DFT results

* amorphous InGaZnO4 of low density (5.53 g/cm³), O atom (bonded to 2 In and 1 Ga; 3.44 Å from the defect) at an O vacancy (charge +2; the missing O was bonded to 1 In and 2 Ga; nearest metals In at 2.3 Å, Ga at 2.5 Å, Zn at 2.9 Å, Ga at 3.1 Å and Ga at 3.5 Å): HSE06 on r²SCAN geometries (remark: such values missed their lab check; a learned potential made the glass) quadrupole coupling C_Q of ¹⁷O 5.24 MHz